Simulation summary

amorphous InGaZnO$_4$, O atom (bonded to 1 In, 1 Ga and 1 Zn; 3.87 Å from the defect) at an O vacancy (charge 0; the missing O was bonded to 2 In, 1 Ga and 1 Zn; nearest metals In at 1.8 Å, Zn at 1.9 Å, Ga at 2.2 Å, In at 2.7 Å and Zn at 3.2 Å)
functional: HSE06 on r2SCAN geometries
remark: such values missed their lab check; a learned potential made the glass
¹⁷O C_Q: 5.71 MHz